hybrid DFT (HSE06) run on LaGdLu2Co4Si4 (space group #44) (remark: doubtful: it relaxed to a cell whose proportions differ from the given one's by over 8%) finished: energy of formation = -0.60 eV per atom
DFT (r2SCAN) run on MgCdZnSe2S (space group #1) finished: energy of formation = -1.06 eV per atom
optPBE-vdW run on YLuAgO2 (space group I4mm) finished: energy of formation = -2.62 eV per atom
PET-OMAD-S (machine-learned potential) run on HfScB4 (space group P6/mmm) finished: energy of formation = -0.99 eV per atom